Within rev-vdW-DF2, an ordered monolayer of the phosphonic acid C7H9O3P (R-PO(OH)2 → RPO3H* + H*, R = benzyl, H* on a surface anion) on bare (0001) surface of α-Al₂O₃ (packing density 2.56 molecules/nm², 1 per supercell) (remark: this kind of calculation missed its lab check; such tilts were far too large; protons moved, so the layer isn't quite the equation's product; includes a rearrangement of the surface) is found to have a tilt of the tails from the surface normal of 61 degrees.
Within rev-vdW-DF2, an ordered monolayer of the alkyne C20H38 (R-C≡CH → RCC* + ½ H2, R = octadecyl) on (0001) face of bare cobalt (packing density 4.76 molecules/nm², 1 per supercell) (remark: this kind of calculation missed its lab check; such tilts were far too large) is found to have a tilt of the tails from the surface normal of 33 degrees.